Simulation summary

CrO6ScSr3 (R-3c, No. 167); r²SCAN; magnetization M: 0.00 μB per atom
Pt/Rh(111) under −2% strain at 250 °C and 10000 Pa; RPBE (remark: counted from water less hydrogen); ΔE_O: 2.13 eV